First-principles data

* gaseous BeCl2⁺, doublet, cation of: beryllium dichloride: ωB97X-D3(BJ) stockholder (Hirshfeld) charge on Be 0.53 e, least positive Hirshfeld partial charge among the chlorine atoms 0.04 e, Hirshfeld charge of the most positive chlorine atom 0.43 e, Hirshfeld spin population on the Be atom 0.00, lowest Hirshfeld spin population (N_α − N_β) on one Cl atom 0.17, highest chlorine atomic spin population (Hirshfeld) 0.83